Simulation summary

| crystal | symmetry | system | functional | remark | log₁₀ c_v for 50% Cl trapping at 100 °C (c_v in vacancies per host atom) | log₁₀ c_v for 50% Cl trapping at 400 °C (c_v in vacancies per host atom) | log₁₀ c_v for 50% Cl trapping at 800 °C (c_v in vacancies per host atom) |
|---|---|---|---|---|---|---|---|
| Ti | P63/mmc, No. 194 | Cl–vacancy complex | RPBE on rescaled r2SCAN geometries | not checked against measurements | -16.4 | -9.6 | -6.5 |
| TiC | Fm-3m, No. 225 | Cl bound to the C vacancy | r2SCAN | not checked against measurements; the lowest interstitial has a host atom off its site, which may take a high barrier to reach | -55.1 | -29.9 | -18.2 |
| Pd2Si | P-62m, No. 189 | Cl bound to the Pd vacancy, lowest-energy Pd site | RPBE on rescaled r2SCAN geometries | not checked against measurements | -17.8 | -10.4 | -6.9 |
| W | Pm-3n | Cl trapped at a vacancy, the lowest of the inequivalent W sites | r2SCAN | not checked against measurements | -76.1 | -42.5 | -27.0 |
| Mo2C | Pbcn, No. 60 | Cl bound to the Mo vacancy | r2SCAN | not checked against measurements; the lowest interstitial has a host atom off its site, which may take a high barrier to reach; in the undisturbed crystal it would dissolve less, bind to vacancies more strongly and perhaps move faster | -54.3 | -30.2 | -19.1 |
| NbC | Fm-3m, No. 225 | Cl bound to the Nb vacancy | r2SCAN+rVV10 on rescaled r2SCAN geometries | not checked against measurements; the small cell strains the interstitial, raising its energy | -70.4 | -39.0 | -24.5 |